Calculated properties

At the HSE level, ordered Al$_{0.25}$Ga$_{0.75}$Sb (#215) (remark: doubtful: it includes the strain energy of another functional's geometry) shows a ΔE$_{mix}$ vs. F$\bar{4}$3m AlSb and F$\bar{4}$3m GaSb of 0.627 meV atom⁻¹.